DFT results

The reaction Ga(hfac)3* + 3 H* (on O) → Ga vacancy holding 3 H + Ga(hfac)3(g) at a top Ga atom (originally bonded to 3 O) on bare β-Ga2O3(010) (1.37 nm² cell) was studied in ωB97M-V//r2SCAN+rVV10 (remark: not checked against measurements; crowded by its periodic images; the surface is metastable, as it has a lower form), where its etch product desorption energy equals 3.89 eV.